reaction Rh(acac)(cod)* → Rh(cyclo[CH2CH2CHCHCH2CHCHCH])(acac)* + H* on Rh(211) precovered with 7.9 O per nm², 1.78 nm² cell, acac: acetylacetonate, cod: 1,5-cyclooctadiene / harmonic transition-state theory on r2SCAN+rVV10//rev-vdW-DF2 (remark: the same calculation in rev-vdW-DF2 missed its lab check on clean surfaces' barriers; the surface itself rearranges; the barrier may be too high, as the path starts above the reactants' lowest state; the slab's lower magnetic state isn't used; may be too fast, as any rise to the separated fragments isn't counted) / log10 of the forward rate constant in s⁻¹ (200 °C): 1.5 / log10 of the forward rate constant in s⁻¹ (300 °C): 3.5 / log10 of the forward rate constant in s⁻¹ (400 °C): 4.9
reaction Ru(chd)(CO)3* → Ru(CO)3* + chd* on Al-terminated RuAl(100) precovered with 4.3 C2H5 per nm², 1.61 nm² cell, chd: 1,3-cyclohexadiene / harmonic transition-state theory on r2SCAN+rVV10//rev-vdW-DF2 (remark: the same calculation in rev-vdW-DF2 missed its lab check on clean surfaces' barriers; may be too fast, as any rise to the separated fragments isn't counted) / log10 of the forward rate constant in s⁻¹ (200 °C): 3.2 / log10 of the forward rate constant in s⁻¹ (300 °C): 4.8 / log10 of the forward rate constant in s⁻¹ (400 °C): 5.9
the reaction Si2H6* → SiH3SiH2* + H* on Co/Si-terminated CoSi(100) precovered with 8.5 Cl per nm², 1.17 nm² cell / harmonic transition-state theory on optB88-vdW//rev-vdW-DF2 (remark: the same calculation in rev-vdW-DF2 missed its lab check on clean surfaces' barriers; the surface itself rearranges; it may split as it lands; the layer rearranges into a higher form than its reference, and a lower one may exist) / log10 of the forward rate constant in s⁻¹ (200 °C): -5.9 / log10 of the forward rate constant in s⁻¹ (300 °C): -3.0 / log10 of the forward rate constant in s⁻¹ (400 °C): -0.9
SiH$_{3}$SiHSiH$_{2}$* fragmentation step giving SiH$_{2}$SiH* + SiH$_{3}$* on a CoSi$_{2}$(110) slab with an Co/Si mixed termination / harmonic transition-state theory on r2SCAN+rVV10//rev-vdW-DF2 (remark: the same calculation in rev-vdW-DF2 missed its lab check on barriers; the saddle is mainly another motion than the bond's breaking) / log10 of the forward rate constant in s⁻¹ (200 °C): 11.2 / log10 of the forward rate constant in s⁻¹ (300 °C): 11.3 / log10 of the forward rate constant in s⁻¹ (400 °C): 11.4 / log10 of the backward rate constant in s⁻¹ (300 °C, per site at unit coverages): 1.7
Ir–acac bond scission in Ir(acac)(CO)$_{2}$* yielding Ir(CO)$_{2}$* + acac* on Ir(111) precovered by 11.2 Al per nm², 1.61 nm² cell, acac: acetylacetonate / harmonic transition-state theory on optB88-vdW//rev-vdW-DF2 (remark: the same calculation in rev-vdW-DF2 missed its lab check on clean surfaces' barriers; the surface itself rearranges; a bond is so stretched that an adsorbate may be little more than its pieces; the layer rearranges into a higher form than its reference, and a lower one may exist; it may split as it lands; the search may have missed a lower arrangement of the layer; no saddle was found on the path; may be too fast, as any rise to the separated fragments isn't counted) / log10 of the forward rate constant in s⁻¹ (200 °C): 12.8 / log10 of the forward rate constant in s⁻¹ (300 °C): 12.9 / log10 of the forward rate constant in s⁻¹ (400 °C): 13.0
elementary step CH$_{3}$(ads) → CH$_{2}$(ads) + H(ads) on RhAl(110) terminated by both Al and Rh, at CH$_{3}$ precoverage of 7.9 nm⁻², supercell area of 1.01 nm² / harmonic transition-state theory on optB88-vdW//rev-vdW-DF2 (remark: the same calculation in rev-vdW-DF2 missed its lab check on clean surfaces' barriers) / log10 of the forward rate constant in s⁻¹ (200 °C): 4.6 / log10 of the forward rate constant in s⁻¹ (300 °C): 6.0 / log10 of the forward rate constant in s⁻¹ (400 °C): 7.1 / log10 of the backward rate constant in s⁻¹ (300 °C, per site at unit coverages): 8.0
reaction Ti(N(CH3)2)3(Cp)* → Ti(CH3NCH2)(N(CH3)2)2(Cp)* + H* on Si-terminated C49-TiSi2(021) (axes a < c < b) / harmonic transition-state theory on rev-vdW-DF2 (remark: this method missed its lab check on barriers) / log10 of the forward rate constant in s⁻¹ (200 °C): 6.8 / log10 of the forward rate constant in s⁻¹ (300 °C): 8.2 / log10 of the forward rate constant in s⁻¹ (400 °C): 9.2 / log10 of the backward rate constant in s⁻¹ (300 °C, per site at unit coverages): 5.3 / log10 of the reaction probability per collision from the gas (300 °C): -2.6
elementary step Ni(CH$_{2}$CHCH$_{2}$)$_{2}$* → Ni(CH$_{2}$CHCH$_{2}$)* + CH$_{2}$CHCH$_{2}$* on the Ni/Si termination of NiSi(111) in the presence of 2.6 preadsorbed Si atoms/nm², supercell area of 1.16 nm² / harmonic transition-state theory on RPBE//rev-vdW-DF2 (remark: may be too fast, as any rise to the separated fragments isn't counted) / log10 of the forward rate constant in s⁻¹ (200 °C): 9.4 / log10 of the forward rate constant in s⁻¹ (300 °C): 10.0 / log10 of the forward rate constant in s⁻¹ (400 °C): 10.4 / log10 of the reaction probability per collision from the gas (300 °C): -4.3
Mo(CH2CHCH2)(CO)2(ads) → Mo(CO)2(ads) + CH2CHCH2(ads) on Mo(111) / harmonic transition-state theory on RPBE//rev-vdW-DF2 (remark: the barrier may be far too high, as the path may not begin at the reactant's lowest pose) / log10 of the forward rate constant in s⁻¹ (200 °C): 6.2 / log10 of the forward rate constant in s⁻¹ (300 °C): 7.6 / log10 of the forward rate constant in s⁻¹ (400 °C): 8.6 / log10 of the backward rate constant in s⁻¹ (300 °C, per site at unit coverages): 9.2
AlH$_{2}$F(ads) → AlHF(ads) + H(ads) on Al-terminated NiAl(100) / harmonic transition-state theory on r2SCAN+rVV10//rev-vdW-DF2 (remark: the same calculation in rev-vdW-DF2 missed its lab check on barriers) / log10 of the forward rate constant in s⁻¹ (200 °C): 8.5 / log10 of the forward rate constant in s⁻¹ (300 °C): 9.3 / log10 of the forward rate constant in s⁻¹ (400 °C): 10.0 / log10 of the backward rate constant in s⁻¹ (300 °C, per site at unit coverages): 8.0 / log10 of the reaction probability per collision from the gas (300 °C): 0.0
elementary step CH$_{3}$CH* → CH$_{3}$C* + H* on D0₂₃-type ZrAl$_{3}$(110) with Al termination / harmonic transition-state theory on rev-vdW-DF2 (remark: this method missed its lab check on barriers) / log10 of the forward rate constant in s⁻¹ (200 °C): 2.4 / log10 of the forward rate constant in s⁻¹ (300 °C): 4.3 / log10 of the forward rate constant in s⁻¹ (400 °C): 5.6 / log10 of the backward rate constant in s⁻¹ (300 °C, per site at unit coverages): 8.0
cleavage of AlH$_{2}$* into AlH* and H* on Al/Cu-terminated η2-CuAl(001) (setting with b shortest and a longest) / harmonic transition-state theory on RPBE//rev-vdW-DF2 / log10 of the forward rate constant in s⁻¹ (200 °C): 7.9 / log10 of the forward rate constant in s⁻¹ (300 °C): 8.9 / log10 of the forward rate constant in s⁻¹ (400 °C): 9.5 / log10 of the backward rate constant in s⁻¹ (300 °C, per site at unit coverages): 8.7
the reaction Ru(cymene)(chd)* + O* → Ru(cyclo[C(CH(CH3)2)CHCHC(CH2)CHCH])(chd)* + OH* on Ru(0001) precovered with 5.0 O per nm², 1.59 nm² cell, chd: 1,3-cyclohexadiene, cymene: p-cymene / harmonic transition-state theory on optB88-vdW//rev-vdW-DF2 (remark: the same calculation in rev-vdW-DF2 missed its lab check on clean surfaces' barriers; may be too fast, as any rise to the separated fragments isn't counted) / log10 of the forward rate constant in s⁻¹ (200 °C, per site at unit coverages): -2.4 / log10 of the forward rate constant in s⁻¹ (300 °C, per site at unit coverages): 0.2 / log10 of the forward rate constant in s⁻¹ (400 °C, per site at unit coverages): 2.0
dissociation step *CCHCHC → *CHCHC + *C on the (111) facet of Pt / harmonic transition-state theory on r2SCAN+rVV10//rev-vdW-DF2 (remark: the same calculation in rev-vdW-DF2 missed its lab check on barriers) / log10 of the forward rate constant in s⁻¹ (200 °C): -6.2 / log10 of the forward rate constant in s⁻¹ (300 °C): -2.8 / log10 of the forward rate constant in s⁻¹ (400 °C): -0.4 / log10 of the backward rate constant in s⁻¹ (300 °C, per site at unit coverages): -0.5
the reaction (Cp)* → cyclo[CCHCHCHCH]* + H* on Mo/N-terminated β-Mo2N(001) / harmonic transition-state theory on optB88-vdW//rev-vdW-DF2 (remark: the same calculation in rev-vdW-DF2 missed its lab check on barriers) / log10 of the forward rate constant in s⁻¹ (200 °C): 7.6 / log10 of the forward rate constant in s⁻¹ (300 °C): 8.6 / log10 of the forward rate constant in s⁻¹ (400 °C): 9.3 / log10 of the backward rate constant in s⁻¹ (300 °C, per site at unit coverages): 6.1
reaction Al(CH3)(Cp)* → Al(Cp)* + CH3* on Al/Cu-terminated θ-CuAl2(101) / harmonic transition-state theory on optB88-vdW//rev-vdW-DF2 (remark: the same calculation in rev-vdW-DF2 missed its lab check on barriers) / log10 of the forward rate constant in s⁻¹ (200 °C): 5.7 / log10 of the forward rate constant in s⁻¹ (300 °C): 6.8 / log10 of the forward rate constant in s⁻¹ (400 °C): 7.6 / log10 of the backward rate constant in s⁻¹ (300 °C, per site at unit coverages): 6.4
reaction Ni(CH2CHCH2)(Cp)* → Ni(Cp)* + CH2CHCH2* on Ni-terminated δ-Ni2Si(100) (axes b < a < c) precovered with 3.8 Cl per nm², supercell area of 1.05 nm² / harmonic transition-state theory on r2SCAN+rVV10//rev-vdW-DF2 (remark: the same calculation in rev-vdW-DF2 missed its lab check on clean surfaces' barriers; the layer rearranges into a higher form than its reference, and a lower one may exist; the barrier may be too high, as the path starts above the reactants' lowest state; may be too fast, as any rise to the separated fragments isn't counted) / log10 of the forward rate constant in s⁻¹ (200 °C): 6.8 / log10 of the forward rate constant in s⁻¹ (300 °C): 8.0 / log10 of the forward rate constant in s⁻¹ (400 °C): 8.8
reaction Si3H8* → SiH3SiHSiH3* + H* on Si-terminated MnP-type RhSi(011) (axes b < a < c) precovered with 4.4 CH2CHCH2 per nm², supercell area of 1.58 nm² / harmonic transition-state theory on r2SCAN+rVV10//rev-vdW-DF2 (remark: the same calculation in rev-vdW-DF2 missed its lab check on clean surfaces' barriers; the saddle has no imaginary mode on a rigid slab; the barrier may be too low, as DFT didn't follow the whole path) / log10 of the forward rate constant in s⁻¹ (200 °C): -1.3 / log10 of the forward rate constant in s⁻¹ (300 °C): 0.9 / log10 of the forward rate constant in s⁻¹ (400 °C): 2.5 / log10 of the reaction probability per collision from the gas (300 °C, if the layer doesn't block it): -11.8
reaction HfH(NH2)CpCl* → HfHCpCl* + NH2* on Hf/N-terminated HfN(100) / harmonic transition-state theory on optB88-vdW//rev-vdW-DF2 (remark: the same calculation in rev-vdW-DF2 missed its lab check on barriers) / log10 of the forward rate constant in s⁻¹ (200 °C): 3.9 / log10 of the forward rate constant in s⁻¹ (300 °C): 5.5 / log10 of the forward rate constant in s⁻¹ (400 °C): 6.6 / log10 of the backward rate constant in s⁻¹ (300 °C, per site at unit coverages): 11.4
reaction MoCp2* → Mo(Cp)* + (Cp)* on Si-terminated hexagonal MoSi2(10-11) / harmonic transition-state theory on rev-vdW-DF2 (remark: this method missed its lab check on barriers; the surface itself rearranges) / log10 of the forward rate constant in s⁻¹ (200 °C): 1.4 / log10 of the forward rate constant in s⁻¹ (300 °C): 3.6 / log10 of the forward rate constant in s⁻¹ (400 °C): 5.2